DFT results

- AlN, scandium at the aluminum position complexed with oxygen at the nitrogen position, charge -1, Cs symmetry, atom: the defect's O, with 3 Al and 1 Sc as neighbours: PBEsol at r2SCAN's lattice Einstein wavenumber ν̃_E in the stiffest direction with the remaining atoms held fixed 697 cm^-1
- 4H-SiC, vanadium at the silicon position complexed with magnesium at the silicon position, 4H polytype, charge -2, C1 symmetry, atom: the defect's Mg, with 4 C as neighbours: r²SCAN Einstein wavenumber ν̃_E in the stiffest direction with the remaining atoms held fixed 408 cm^-1, ν̃_E (intermediate-stiffness axis, all other atoms fixed) 394 cm^-1, Einstein wavenumber along the softest principal axis (all other atoms fixed) 383 cm^-1
- ZnO, zinc-site vacancy complexed with nitrogen at the oxygen position, charge +1, C1 symmetry, atom: the defect's N, with 1 O and 3 Zn as neighbours: r²SCAN (remark: the defect's name may not fit its relaxed structure) Einstein wavenumber ν̃_E in the stiffest direction with the remaining atoms held fixed 1075 cm^-1, ν̃_E (intermediate-stiffness axis, all other atoms fixed) 342 cm^-1, Einstein wavenumber along the softest principal axis (all other atoms fixed) 321 cm^-1